Calculations on SrZrRh2 intermetallic [P4/mmm, No. 123] with r²SCAN yield a density of electronic states g(E) within roughly 0.2 eV on either side of the Fermi level of 0.395 states/eV per atom and an average electron speed at the Fermi level of 5.287 10⁵ m/s.
Calculations on CoPtAl5 intermetallic [Cm, No. 8] (constrained to the CoNiAl5 lattice) with HISS+SOC yield a density of electronic states g(E) within roughly 0.2 eV on either side of the Fermi level of 0.230 states/eV per atom.
Calculations on the yttrium aluminum gallium nitride Y6AlGaN2 [Fm-3m, No. 225] with r2SCAN+SOC yield a density of electronic states g(E) within roughly 0.2 eV on either side of the Fermi level of 0.385 states/eV per atom.
Calculations on NbAuIn2 [P4/mmm] (on the lattice of NbCuIn2) with HSE06 yield a density of electronic states g(E) within roughly 0.2 eV on either side of the Fermi level of 0.203 states/eV per atom and an average electron speed at the Fermi level of 7.577 10⁵ m/s.
With PBEsol+D3(BJ), we obtain for Cu2 Se2 Sn1 Te2 Zn1 [Fmm2, No. 42] a density of electronic states g(E) within roughly 0.2 eV on either side of the Fermi level of 0.119 states/eV per atom.
Calculations on Sb3S2 [I4/mmm] with HSE06 yield a density of electronic states g(E) within roughly 0.2 eV on either side of the Fermi level of 0.269 states/eV per atom.
With r²SCAN, we obtain for Ru2RhNiAl4 intermetallic [Pmm2, No. 25] (uniaxial strain ∥ [100]: -3%, transverse dimensions constant) (remark: doubtful: the average over energy may be far from the value at the Fermi level itself, and can even change the other way) a density of electronic states g(E) within roughly 0.2 eV on either side of the Fermi level of 0.206 states/eV per atom.
Calculations on SrCaAu2Ga2 intermetallic [P-3m1, No. 164] (uniaxial strain ∥ [1-100]: +1.5%, transverse dimensions constant) with HISS yield a density of electronic states g(E) within roughly 0.2 eV on either side of the Fermi level of 0.420 states/eV per atom, an E_strain of 1.760 meV per atom and a uniaxial stress σ (positive in tension) of 1.725 GPa.
With HSE06, we obtain for BaMgAu2Ga [I-4m2] a density of electronic states g(E) within roughly 0.2 eV on either side of the Fermi level of 0.410 states/eV per atom.
With r2SCAN+SOC, we obtain for HfTiCN [I41md] a density of electronic states g(E) within roughly 0.2 eV on either side of the Fermi level of 0.289 states/eV per atom.
Calculations on ZnAu2Sn [Pm] with WC yield a density of electronic states g(E) within roughly 0.2 eV on either side of the Fermi level of 0.316 states/eV per atom and an average electron speed at the Fermi level of 9.069 10⁵ m/s.
Calculations on SrPd4Ag intermetallic [F-43m, No. 216] with PBEsol yield a density of electronic states g(E) within roughly 0.2 eV on either side of the Fermi level of 0.641 states/eV per atom, an isotropic shear modulus μ (Hill approximation) of 40.85 GPa, a polycrystalline Young's modulus (Hill) of 110.1 GPa, a second-order elastic constant C11 of 165.8 GPa, a second-order elastic constant C12 of 97.00 GPa and a second-order elastic constant C44 of 45.81 GPa.
With HSE06, we obtain for BaSi2 [P6/mmm] (+1% uniaxial strain along [11-20], other dimensions held) a density of electronic states g(E) within roughly 0.2 eV on either side of the Fermi level of 0.516 states/eV per atom, an average electron speed at the Fermi level of 6.813 10⁵ m/s, an E_strain of 0.398 meV per atom and a uniaxial stress σ (positive in tension) of 0.585 GPa.
With r²SCAN, we obtain for the titanium tantalum vanadium germanide TiTaV2Ge2 [P4mm, No. 99] a density of electronic states g(E) within roughly 0.2 eV on either side of the Fermi level of 0.406 states/eV per atom.
Calculations on the indium bismuth oxide InBiO2 [P63/mmc, No. 194] (biaxial ε∥ = -1.2%, (11-20) plane) with PBEsol yield a density of electronic states g(E) within roughly 0.2 eV on either side of the Fermi level of 0.145 states/eV per atom, an E_strain of 3.016 meV per atom and a mean biaxial stress (tension positive) of -2.426 GPa.
With optB88-vdW, we obtain for Nb4SnC2P [P-6m2] a density of electronic states g(E) within roughly 0.2 eV on either side of the Fermi level of 0.442 states/eV per atom.
Calculations on the nickel bismuth telluride Ni5BiTe2 [I4/mmm, No. 139] with HSE06 yield a density of electronic states g(E) within roughly 0.2 eV on either side of the Fermi level of 0.390 states/eV per atom.
Calculations on the iridium zinc germanide Ir2ZnGe [Fm-3m, No. 225] (constrained to the Ni2ZnGe lattice) with rev-vdW-DF2 yield a density of electronic states g(E) within roughly 0.2 eV on either side of the Fermi level of 0.362 states/eV per atom and an average electron speed at the Fermi level of 4.011 10⁵ m/s.
Calculations on N1 Te1 Zr2 [P63/mmc, No. 194] with r²SCAN yield a density of electronic states g(E) within roughly 0.2 eV on either side of the Fermi level of 0.369 states/eV per atom.
Calculations on the scandium indium telluride ScInTe2 [P63/mmc, No. 194] with PBEsol yield a density of electronic states g(E) within roughly 0.2 eV on either side of the Fermi level of 0.191 states/eV per atom, an isotropic shear modulus μ (Hill approximation) of 24.08 GPa, a polycrystalline Young's modulus (Hill) of 59.44 GPa, a second-order elastic constant C11 of 60.96 GPa, a second-order elastic constant C12 of 20.81 GPa and a second-order elastic constant C13 of 24.62 GPa.
With rev-vdW-DF2, we obtain for the lutetium boride LuB6 [Pm-3m, No. 221] a density of electronic states g(E) within roughly 0.2 eV on either side of the Fermi level of 0.118 states/eV per atom.
With LDA, we obtain for the chromium copper telluride CrCuTe4 [P2/m, No. 10] (biaxial ε∥ = +3%, (100) plane) a density of electronic states g(E) within roughly 0.2 eV on either side of the Fermi level of 0.425 states/eV per atom, a spin polarization near EF of -28.77 % and a largest single-site spin moment (m_max) of 2.860 μ_B.
Calculations on the strontium iridium palladium nitride Sr2IrPdN2 [Pmmm, No. 47] with r²SCAN yield a density of electronic states g(E) within roughly 0.2 eV on either side of the Fermi level of 0.349 states/eV per atom, a Drude plasma energy ħω_p averaged over directions of 4.794 eV and a ρ × λ (directional average) of 15.46 10⁻¹⁶ Ω m².
Calculations on B3 C1 V6 [Amm2, No. 38] (constrained to the Mo6B3C lattice) with r²SCAN yield a density of electronic states g(E) within roughly 0.2 eV on either side of the Fermi level of 0.352 states/eV per atom.
With PBEsol, we obtain for Pd2Ag2Al intermetallic [I4/mmm, No. 139] a density of electronic states g(E) within roughly 0.2 eV on either side of the Fermi level of 0.272 states/eV per atom, an isotropic shear modulus μ (Hill approximation) of 50.88 GPa, a polycrystalline Young's modulus (Hill) of 136.9 GPa, a second-order elastic constant C11 of 222.8 GPa, a second-order elastic constant C12 of 92.04 GPa and a second-order elastic constant C13 of 130.6 GPa.
Calculations on the strontium lanthanum silver phosphide SrLaAg2P2 [P-3m1, No. 164] with r²SCAN yield a density of electronic states g(E) within roughly 0.2 eV on either side of the Fermi level of 0.341 states/eV per atom, a Drude plasma energy ħω_p averaged over directions of 2.497 eV, an intraband plasma frequency ωp (E ∥ ab) of 2.903 eV, an intraband plasma energy for polarisation parallel to the c axis of 1.362 eV, a ρ × λ (directional average) of 31.48 10⁻¹⁶ Ω m² and an in-plane ρλ product of 23.91 10⁻¹⁶ Ω m².
With HISS+SOC, we obtain for the lanthanum nickel germanide La2Ni3Ge [P-6m2, No. 187] (biaxial ε∥ = -1%, (0001) plane) a density of electronic states g(E) within roughly 0.2 eV on either side of the Fermi level of 0.396 states/eV per atom, an E_strain of 2.404 meV per atom and a mean biaxial stress (tension positive) of -2.106 GPa.
With r²SCAN, we obtain for the scandium boride ScB2 [P6/mmm, No. 191] (constrained to the AlB2 lattice) a density of electronic states g(E) within roughly 0.2 eV on either side of the Fermi level of 0.245 states/eV per atom and an average electron speed at the Fermi level of 6.792 10⁵ m/s.
Calculations on InZn2 intermetallic [I4/mmm, No. 139] with AM05 yield a density of electronic states g(E) within roughly 0.2 eV on either side of the Fermi level of 0.278 states/eV per atom.
With vdW-DF3-opt2, we obtain for the nickel gold silicide NiAu2Si [I4/mmm, No. 139] a density of electronic states g(E) within roughly 0.2 eV on either side of the Fermi level of 0.566 states/eV per atom and an average electron speed at the Fermi level of 5.308 10⁵ m/s.
Calculations on TiNiZnIn intermetallic [F-43m, No. 216] with SCAN yield a density of electronic states g(E) within roughly 0.2 eV on either side of the Fermi level of 0.482 states/eV per atom and an average electron speed at the Fermi level of 4.245 10⁵ m/s.
Calculations on the scandium aluminum oxide Sc3AlO [Pm-3m, No. 221] (constrained to the Sc3GaO lattice) with HSE06 yield a density of electronic states g(E) within roughly 0.2 eV on either side of the Fermi level of 0.517 states/eV per atom.